First-principles data

reaction MoO2(acac)2(g) + 2 O2(g) → Mo(s) + 10 CO(g) + 7 H2(g), acac: acetylacetonate / CCSD(T) with measured sublimation enthalpies / enthalpy change of the reaction at 298 K 0.90 eV
reaction Co(CH2CHCH2)(CO)3(g) + 3 O2(g) → Co(cr) + 3 CO2(g) + 3 CO(g) + 5/2 H2(g) / ωB97M(2) with measured sublimation enthalpies (remark: the same calculation in ωB97M-V missed its lab check) / enthalpy change of the reaction at 298 K -8.87 eV
reaction Ni(tmeda)Cl2(g) + H2O(g) → Ni(s) + tmeda(g) + 1/2 O2(g) + 2 HCl(g), tmeda: tetramethylethylenediamine / CCSD(T) with measured sublimation enthalpies / enthalpy change of the reaction at 298 K 4.00 eV
reaction Sc(acac)3(g) + SiCl4(g) → ScSi(s) + 9/2 C2H2(g) + 6 CO(g) + 4 H2(g) + 4 HCl(g), acac: acetylacetonate / ωB97M(2) with measured sublimation enthalpies and rev-vdW-DF2's formation energy of the solid (remark: the same calculation in ωB97M-V missed its lab check) / enthalpy change of the reaction at 298 K 23.78 eV
the reaction 2 MoOCl4(g) + 2 SiH3CH3(g) → MoSi2(s) + MoO2Cl2(g) + 3 Cl2(g) + 3 H2(g) + 2 CH3(g) / ωB97M-V with measured sublimation enthalpies and rev-vdW-DF2's formation energy of the solid (remark: this method missed its lab check) / enthalpy change of the reaction at 298 K 7.05 eV
5 Ti(N(CH3)2)4(g) + 3 Si2H6(g) → Ti5Si3(s) + 20 CH3NCH2(g) + 13 H2(g) + 3 SiH4(g) / CCSD(T) with measured sublimation enthalpies and rev-vdW-DF2's formation energy of the solid / enthalpy change of the reaction at 298 K 22.31 eV
overall W(s) deposition reaction from WOCl4(g) and CO(g), releasing CO2(g) and 2 Cl2(g) / CCSD(T) with measured sublimation enthalpies / enthalpy change of the reaction at 298 K 4.15 eV